First-principles data

[HSE06+SOC] wurtzite-stannite Ag2HgSnSe4, electrons: maximum S²σ/τ at 300 K = 0.89 ×10¹⁰ W/(m K² s), maximum S²σ/τ at 600 K = 2.7 ×10¹⁰ W/(m K² s), maximum S²σ/τ at 900 K = 5.1 ×10¹⁰ W/(m K² s)
[HSE06+SOC] AgScCr2O8·2H2O (P-1), holes (remark: The holes are so heavy that they may hop rather than move in bands, which the calculation assumes): maximum S²σ/τ at 300 K = 3.9 ×10¹⁰ W/(m K² s), maximum S²σ/τ at 600 K = 2.7 ×10¹⁰ W/(m K² s), maximum S²σ/τ at 900 K = 2.0 ×10¹⁰ W/(m K² s)